First-principles data

Crystal	Space group	System	Theory	E_strained − E_unstrained [meV/atom]	Axial stress under uniaxial loading (tensile positive) [GPa]
TiTa7	P4/mmm	+2% uniaxial strain along [001], other dimensions held	EAM (force field)	5.246	4.690